First-principles data

Task: estimate the LAK + Boltzmann transport with a constant relaxation time result for LaPt$_{2}$B (space group P6$_{2}$22) (r2SCAN structure) (remark: the same calculation in r2SCAN missed its lab check on Hall coefficients for a constant mean free path; a component's sign depends on the scattering that is assumed).
Answer: ordinary Hall effect (OHE) coefficient in a weak a-axis magnetic field at 295 K (negative for electrons) -3.44 ×10⁻¹⁰ m³/C, 295 K low-field ordinary Hall coefficient (B along c, electrons negative, holes positive) -23.0 ×10⁻¹⁰ m³/C and ordinary R$_{H}$ at 295 K (low-field limit, directional average, negative if electron-like) -9.96 ×10⁻¹⁰ m³/C

Task: estimate the HSE06-D3//r2SCAN+rVV10 result for 3-hexyne adsorbed on Si(100)-(2×1), with one H on each dimer atom (coverage 0.85 per nm², intact) (remark: not checked against measurements; at best metastable, as a reacted form is lower in r2SCAN+rVV10).
Answer: adsorption energy, defined as E(adsorbate/surface) − E(surface) − E(free adsorbate) -0.47 eV

Task: estimate the B2GP-PLYP-D3(BJ)//ωB97X-D3(BJ) result for dissociative electron capture by gaseous SnClBr to give SnBr⁻ and atomic chlorine (remark: not checked against measurements).
Answer: thermochemical onset at 0 K 2.51 eV

Q: What does transition-state theory on rev-vdW-DF2//r2SCAN+rVV10 give for the reaction BuCN → C5H8N* + H* (by C-H scission; BuCN = pentanenitrile) on clean Cu(111) (0.88 nm² cell, gas at 10 Pa) (remark: this method missed its lab check on sticking probabilities; assumes that the H is carried off)?
A: The log10 of the net rate per site in s⁻¹ at 150 °C, ignoring competing reactions is -4.7, the log10 of the net rate per site in s⁻¹ at 250 °C, ignoring competing reactions is -3.8, the log10 of the net rate per site in s⁻¹ at 350 °C, ignoring competing reactions is -3.1 and the log10 of the net rate per site in s⁻¹ at 450 °C, ignoring competing reactions is -2.6.

Task: estimate the r2SCAN result for the tin-nitrogen pair (Sn$_{Si}$–N$_{O}$) in α-quartz SiO$_{2}$ (charge -1, C1 symmetry, atom: the defect's N, with 1 Si and 1 Sn as neighbours).
Answer: maximum eigenvalue of the atom's 3×3 on-site Hessian block (all other atoms frozen) 52.0 eV/Å², second-largest eigenvalue of the single-atom Hessian (all other atoms frozen) 16.6 eV/Å² and lowest eigenvalue of the single-atom Hessian (all other atoms frozen) 3.04 eV/Å²

Q: What does r2SCAN-D4//ωB97X-D3(BJ) give for the gas-phase dissociation Co(CO)3 → Co(CO)2 + CO (remark: not checked against measurements; the double hybrid and the other functionals disagree)?
A: The bond dissociation energy at 0 K is 1.74 eV.

Task: estimate the HSE06 (relaxed in HSE06) + transition-state theory with r2SCAN prefactors result for H interstitial in amorphous Ga-Zn-O (Ga:Zn = 1:5) (mean over sites) (remark: a learned potential made the glass; not checked against measurements).
Answer: lg(k/s⁻¹) for the lowest-barrier H jump from metal to metal at 100 °C in charge state -1 2.2, lg(k/s⁻¹) for the lowest-barrier H jump from metal to metal at 250 °C in charge state -1 5.4 and lg(k/s⁻¹) for the lowest-barrier H jump from metal to metal at 400 °C in charge state -1 7.1

Task: estimate the LAK on r2SCAN geometries result for an O atom (bonded to 2 In and 2 Ga; 2.43 Å from the defect) at interstitial H (charge +1; as a hydroxyl; nearest metals Zn at 2.2 Å, Ga at 2.3 Å, In at 2.4 Å, In at 2.6 Å and Zn at 2.7 Å) in amorphous InGaZnO$_{4}$ (remark: such values missed their lab check; a learned potential made the glass).
Answer: ¹⁷O C_Q 2.53 MHz

Q: What does PBEsol give for polar orthorhombic (Pca21) Hf$_{0.5}$Zr$_{0.5}$O$_{2}$ with Y on 6.25% of the cation sites and compensating vacancies on 1.56% of the O sites (stress-free, one quasi-random Hf15Zr15Y2O63 cell, uniform polarization reversal with oxygen crossing the cation planes, through Pbcm) (remark: the same calculation in r2SCAN+rVV10 missed its lab check; real films switch at far lower fields)?
A: The ideal coercive field from the steepest point of the switching energy profile, forward is 17.6 MV/cm and the intrinsic coercive field for backward switching, from the steepest slope of the energy path is 16.6 MV/cm.

Task: estimate the HSE06 on r2SCAN geometries result for an O atom (bonded to 1 In and 3 Zn; 2.63 Å from the defect) at an O vacancy (charge 0; the missing O was bonded to 1 In and 3 Zn; nearest metals In at 1.3 Å, Zn at 1.7 Å, Zn at 2.4 Å, Zn at 2.6 Å and Zn at 3.5 Å) in amorphous indium-zinc oxide (1:2 In:Zn) (remark: such values missed their lab check; a learned potential made the glass).
Answer: ¹⁷O C_Q -0.79 MHz

Q: What does HSE06 on r2SCAN geometries give for an In atom (neighbours O at 2.06, 2.09, 2.10, 2.13, 2.30 and 2.62 Å; nearest metal Ga at 2.95 Å; 4.78 Å from the defect) at an O vacancy (charge +1; the missing O was bonded to 1 In, 2 Ga and 1 Zn; nearest metals Ga at 1.8 Å, In at 1.9 Å, Ga at 2.1 Å, Zn at 2.5 Å and Zn at 3.5 Å) in amorphous phase of In-Ga-Zn-O with 1:2:1 cation stoichiometry (remark: a learned potential made the glass; this form is never the stable one in HSE06)?
A: The s-like net spin within the atom's PAW radius is 0.001 electrons, the spin-up minus spin-down p occupancy of the atom's PAW sphere is 0.001 electrons and the d-projected spin population within the atomic PAW sphere is 0.000 electrons.

Q: What does r2SCAN give for P on O's site in monoclinic HfO2 (space group P21/c) (on the O site with 4 Hf neighbours at a mean 2.20 Å, net spin 1 μB at charge +4 and 0 μB at charge +3) (remark: it has rearranged away from the named sites; one charge is never the lowest (negative U); such barriers missed their lab check, and real ones can be far lower)?
A: The height of the crossing point above the initial-state minimum in the configuration coordinate diagram, electron capture at q = +4 is 2.13 eV and the Marcus electron-capture barrier, q = +4 is 2.02 eV.